When RhPt in P4/nmm is calculated with PBEsol+DMFT, the max. long-lived d moment (PM state) is 0.190 μ_B, the largest instantaneous d-shell magnetic moment is 1.310 μ_B and the quasi-particle mass in units of the bare band mass is 1.161. When cubic PtCoCa8 in Fm-3m, #225 is calculated with PBEsol+DMFT, the max. long-lived d moment (PM state) is 0.327 μ_B, the largest instantaneous d-shell magnetic moment is 1.201 μ_B and the quasi-particle mass in units of the bare band mass is 1.151.